Simulation summary

[r²SCAN+rVV10] Pca2_1 HfO2 (001) slab in vacuum (6 cation layers), polar axis: c, biaxial strain: +3%, adsorbates: none, face labels: by as-cut polarization (remark: not checked against measurements; the film left that phase as it relaxed, and what it became depends on the search; the k-mesh can miss a band edge): ionization potential (IP) on the positive-polarization side = 7.61 eV, IP (P⁻ surface) = 7.61 eV, electron affinity (EA) on the face with positive polarisation charge = 3.46 eV, EA (negative polar face) = 3.47 eV, calculated energy gap (counting any surface states) = 4.15 eV
[HSE06 on r²SCAN+rVV10 geometries] freestanding (001)-oriented monoclinic ZrO2 (P21/c) thin film with a thickness of 4 cation layers, 2 O per face in a 27 Å² surface unit cell, each replaced with 2 F (remark: not checked against measurements; the k-mesh can miss a band edge): mean IE of the two faces = 10.36 eV, mean electron affinity of the two faces = 4.75 eV, calculated energy gap (counting any surface states) = 5.60 eV